{"formula": "Ag1 F1", "case": "nanosheet, under an in-plane biaxial strain of -1%", "xc": "r2SCAN", "ionization potential [eV]": 5.91}
{"formula": "ordered MoSSe0.5Te0.5", "case": "nanosheet, under an in-plane biaxial strain of +0.8%", "xc": "r²SCAN+rVV10", "remark": "doubtful", "ionization potential [eV]": 5.92}
{"formula": "S2 Sb2 Se1", "case": "nanosheet", "xc": "HSE06@PBE", "ionization potential [eV]": 5.58}
{"formula": "ordered GeSe0.5Te0.5", "case": "nanosheet, +3% uniaxial strain along the shortest lattice vector, other dimensions fixed", "xc": "PBEsol", "remark": "doubtful", "ionization potential [eV]": 4.52}
{"formula": "S1 Se1 W1", "case": "nanosheet", "xc": "PBEsol", "remark": "doubtful", "ionization potential [eV]": 5.79}
{"formula": "In1 Si1 Te3", "case": "nanosheet, under an in-plane biaxial strain of -1.5%", "xc": "TASK", "ionization potential [eV]": 5.37}
{"formula": "Al2 Br3 P3 Si2", "case": "nanosheet", "xc": "r2SCAN", "remark": "doubtful", "ionization potential [eV]": 6.34}
{"formula": "Ge1 O1", "case": "nanosheet", "xc": "LDA", "ionization potential [eV]": 5.59}
{"formula": "S2 Sn1", "case": "nanosheet, under an in-plane biaxial strain of -2.4%", "xc": "LDA", "ionization potential [eV]": 6.64}
{"formula": "Bi2 Ge2 Se5", "case": "nanosheet, under an in-plane biaxial strain of +0.5%", "xc": "r2SCAN", "ionization potential [eV]": 5.66}
{"formula": "Br2 Cd1", "case": "nanosheet", "xc": "LDA", "ionization potential [eV]": 7.43}
{"formula": "Hg1 Se2 Sn1", "case": "nanosheet", "xc": "r2SCAN", "remark": "doubtful", "ionization potential [eV]": 4.96}
{"formula": "ordered Hf0.75Ti0.25S2", "case": "nanosheet, under an in-plane biaxial strain of +1.5%", "xc": "PBEsol", "ionization potential [eV]": 6.26}
{"formula": "Sb2S3", "case": "sheet, +1.6% uniaxial strain along a shortest lattice vector", "xc": "TPSS", "ionization potential [eV]": 5.57}
{"formula": "Ge1 In1 Sb1 Te4", "case": "nanosheet", "xc": "PBEsol", "remark": "doubtful", "ionization potential [eV]": 4.75}
{"formula": "ordered Sn0.5Ge0.5Se2", "case": "nanosheet", "xc": "HSE06", "remark": "doubtful: this k-mesh is coarse for a metal", "ionization potential [eV]": 6.35}
{"formula": "ordered HfSe0.75Te1.25", "case": "nanosheet, under an in-plane biaxial strain of +1.5%", "xc": "PBEsol", "ionization potential [eV]": 4.82}
{"formula": "Ag1 As2 Bi1 Se6", "case": "nanosheet", "xc": "HSE06@PBE", "remark": "doubtful", "ionization potential [eV]": 6.23}
{"formula": "Ga2Si2P3Br3", "case": "sheet", "xc": "HSE06", "remark": "doubtful", "ionization potential [eV]": 6.44}
{"formula": "S2 Ti1", "case": "nanosheet, same cell size and shape as HfS2", "xc": "rSCAN", "ionization potential [eV]": 6.70}
{"formula": "Mo1 S1 Se1", "case": "nanosheet", "xc": "LDA", "remark": "doubtful", "ionization potential [eV]": 6.25}
{"formula": "B2 N1 Sb1", "case": "nanosheet", "xc": "PBE0@PBE", "ionization potential [eV]": 5.26}
{"formula": "Bi1 Sb1 Te3", "case": "nanosheet", "xc": "LDA", "ionization potential [eV]": 5.35}
{"formula": "Br3 In1", "case": "nanosheet", "xc": "HLE17", "ionization potential [eV]": 9.05}
{"formula": "ordered Hf0.25Zr0.25Ti0.5Se2", "case": "nanosheet, +0.5% in-plane uniaxial strain perpendicular to the shortest lattice vector", "xc": "TASK", "ionization potential [eV]": 5.70}
{"formula": "ordered SnS0.5Se0.5", "case": "nanosheet", "xc": "LDA", "ionization potential [eV]": 4.55}
{"formula": "Cd1 I2", "case": "nanosheet", "xc": "PBEsol", "ionization potential [eV]": 6.29}
{"formula": "Bi1 I1 O1", "case": "nanosheet", "xc": "PBEsol", "ionization potential [eV]": 6.29}
{"formula": "Pt3S2Te2Se2", "case": "sheet, -1% biaxial strain in its plane", "xc": "optB86b-vdW", "ionization potential [eV]": 5.14}
{"formula": "Cl2 Zn1", "case": "nanosheet, under an in-plane biaxial strain of -0.75%", "xc": "r2SCAN", "ionization potential [eV]": 8.13}
{"formula": "Bi1 Ge1 Sb1 Te4", "case": "nanosheet, under an in-plane biaxial strain of +2.4%", "xc": "HSE06", "remark": "doubtful", "ionization potential [eV]": 5.64}
{"formula": "Hf1 S6 Sn2", "case": "nanosheet, same cell size and shape as Sn2PtS6", "xc": "MS0", "ionization potential [eV]": 6.93}